Computed values

Calculations on a-InGaZnO4 with interstitial F (site of a twofold-coordinated fluoride anion at charge -1, F–Ga and F–Zn distances of 1.91 and 2.09 Å respectively, Fermi energy at the conduction band edge, with respect to ½F2) with HSE06 (remark: a learned potential made the glass; not checked against measurements; one site in one model) yield an E_f (q = -1) of -3.26 eV.

Calculations on hydrogen in an interstitial position (H_i) in 3C-SiC [F-43m] (lowest-energy configuration for each charge state) with DD-r2SCAN (remark: not checked against measurements) yield a relaxation volume ΔV_rel of the +1 charge state, Fermi energy at the valence band edge of 1.9 Å³, a defect relaxation volume in charge state +1 at E_F = E_CBM of 1.6 Å³, a lowest (most negative or least positive) strain derivative of the formation energy among defect orientations, (001) biaxial tension, charge state +1, Fermi level at the valence band maximum of -53 meV/%, a largest (most positive) strain derivative of the formation energy among defect orientations, (001) biaxial tension, charge state +1, Fermi level at the valence band maximum of -29 meV/%, a strain sensitivity of the defect formation energy under [110] uniaxial tensile stress, signed minimum over orientations (q = +1, Fermi level at VBM) of -48 meV/% and a maximum strain derivative of the defect formation energy over orientations, uniaxial tension along [110], charge state +1, Fermi level at the VBM of 2 meV/%.

Calculations on an adlayer of OH on Sc/Si-terminated ScSi(010) (axes c < a < b) (1.16 nm² cell) with RPBE//rev-vdW-DF2 (remark: not checked against measurements) yield a mean reaction energy per adsorbate for forming the adlayer from H2O(g) and H2(g), at 0.9 nm⁻² of -1.49 eV and a mean reaction energy per adsorbate for forming the adlayer from H2O(g) and H2(g), at 3.4 nm⁻² of -1.53 eV.

Calculations on centrosymmetric orthorhombic (Pbcn) HfO2 with Y dopants on 6.25% and Ta dopants on 6.25% of the metal sites (relaxed lattice parameters and positions (zero stress), one Hf28Y2Ta2O64 SQS, no configurational averaging) with r²SCAN (remark: not checked against measurements) yield an E − E_Pca2_1 of 16.2 meV per formula unit.

Calculations on a silver-on-gallium substitution (AgGa) in beta-Ga2O3 [C2/m] (Ga site with 6 O ligands, mean bond length 2.00 Å, net spin moment 2 μB when the charge is 0 and 1 μB when it is -1) with r²SCAN (remark: this method missed its lab check) yield a (0/-1) thermodynamic transition level above the valence band edge of 1.74 eV and a (0/-1) thermodynamic transition level below the conduction band edge of 1.28 eV.

Calculations on aqueous-phase [Cu(C6H4NO2)(H2O)] (T-shaped, singlet, ligand bound by 1 carboxyl O and 1 ring N; ligand, in any protonation state: picolinate) with B3LYP-D4/C-PCM with 12 explicit outer waters yield an avg. d(Cu–N_ring) of 1.938 Å, an average Cu–O bond distance for coordinated carboxy groups of 2.276 Å, an average Cu–OH₂ bond length of 1.933 Å, a H-bond count with outer waters (solute as donor) of 2 and a no. of H-bonds accepted from outer H₂O of 4.

Calculations on CsCl-type CaPd (crystal structure from r2SCAN) with r2SCAN + Boltzmann transport with a constant mean free path (remark: this method missed its lab check; the bands' parts of the mean Hall coefficient nearly cancel, so unequal scattering could change even its sign) yield a n_H(295 K) from the magnitude of the mean Hall coefficient of 5.67 ×10²² cm⁻³ and a carrier Hall mobility normalised to a mean free path of 1 nm at 295 K of 0.643 cm2/V·s.

With ωB97M-V//ωB97X-D3(BJ), we obtain for the reaction LuOCl⁺(g) → LuO(g) + Cl⁺(g) (remark: not checked against measurements) a 0 K dissociation energy of 8.88 eV.

Calculations on an extra Rh atom in organosilicate glass (SiCOH) with one methyl group to each Si (charge +1, Fermi level at mid-gap, mean over cells' lowest sites) with r²SCAN (remark: not checked against measurements; the glass is a bond-switching model) yield a solution energy referenced to bulk Rh of 4.00 eV and a solution energy relative to an isolated Rh atom of -1.40 eV.

With r2SCAN+rVV10, we obtain for the added Cu atom (originally bonded to 3 Cu) carrying 1 Cl and 1 CNCH3 on Cu(111) with an adatom (1.37 nm² cell) an atomic charge of Cu from Bader analysis of 0.48 e, a total net charge on the ligands (Bader) of -0.58 e, an outward shift of the Cu atom of 0.16 Å, a shortest Cu-surface bond distance, d_min of 2.49 Å and a number of unbroken bonds between the Cu atom and the surface of 3.

Calculations on an O atom (bonded to 3 Ga at 1.85 to 1.89 Å) (the lower in coupling of 2 such) in non-crystalline Ga-Zn oxide of metal composition Ga:Zn = 1:1 (sample 1, generated by quenching, no defect introduced) with r2SCAN with semicore states (remark: such values missed their lab check; a learned potential made the glass) yield an oxygen-17 quadrupolar coupling C_Q of 4.14 MHz.

With LC-ωPBE-D3(BJ)/SMD//B3LYP-D4, we obtain for the aqueous cleavage of the Si-O bond of Si(OH)3-OB(OH)2 (a cluster model of borosilicate glass) by water (helped by H3PO4) (3 further explicit waters, etchant at 1 mol/L, associative path) (remark: this method missed its lab check; the change with temperature is unreliable) a lg(k/s⁻¹) per bond from Eyring theory at 80 °C and c(etchant) = 1 mol/L of 0.6 and a lg(k/s⁻¹) per bond from Eyring theory at 160 °C and c(etchant) = 1 mol/L of 0.9.

Calculations on Sn at the Σ19 (116)[1-10] symmetric tilt grain boundary in bcc Mo (substituting on the most compressed Mo site, one solute atom per 0.61 nm²) with r²SCAN (remark: this method missed its lab check) yield an E_seg relative to a substitutional site in bulk Mo (negative if bound) of -0.38 eV.

With ωB97X-D3(BJ), we obtain for gaseous MoO2S⁻ (doublet, anion of: dioxosulfidomolybdenum) a net atomic charge of molybdenum in the Hirshfeld scheme of 0.55 e, a Hirshfeld (stockholder) charge of each O atom of -0.49 e, a net atomic charge of sulfur in the Hirshfeld scheme of -0.57 e, a Hirshfeld spin population on the Mo atom of 1.00, a Hirshfeld spin population on each O atom of 0.02 and a Hirshfeld spin population on the S atom of -0.03.

Calculations on phosphorus diffusing interstitially in 2H-AlN (path: the lowest for long-range travel, charge -1) with PBEsol (remark: not checked against measurements) yield a lowest eigenvalue of the saddle-point elastic dipole tensor relative to the orientation-averaged ground state (positive for lattice expansion) of -5.0 eV, an intermediate principal component of the activation elastic dipole, saddle point minus orientation-averaged ground state (positive if it expands the crystal) of -4.5 eV and a max. principal value of the migration dipole tensor, transition state minus orientational average of the ground state (> 0 for expansion) of 12.2 eV.

Calculations on a zinc-on-silicon substitution (ZnSi) in α-quartz SiO2 (lowest-energy configuration for each charge state) with HSE06 (remark: depends on the cell's size; not checked against measurements) yield a formation energy relative to the unstrained crystal at -1.5% hydrostatic volume strain, defect charge 0 of 82 meV, a change in defect formation energy at -2% biaxial strain in the (001) plane for charge state 0 of 281 meV, a change in defect formation energy at -1% strain under uniaxial stress along [100] for charge state 0, most favorable orientation of 12 meV and a change in defect formation energy at +1% strain under uniaxial stress along [100] for charge state 0, most favorable orientation of -115 meV.